Formula, Case, Theory, Remark, Energy barrier [eV]
otherwise clean Ge(001)-2×1, "reaction GeH3* → GeH2* + H* (decomposition of an adsorbed fragment; the group's H moves to a surface Ge atom that is three or more bonds from its site, and its Ge atom bonds to a surface Ge atom that is two bonds from its site) at the two atoms of one dimer (Ge-GeH3 and Sn-H), 2.56 nm² cell", HSE06-D3(BJ)//r2SCAN+rVV10, r2SCAN+rVV10 missed its lab check on barriers; a lower path may exist; the saddle covers only part of the step, 1.26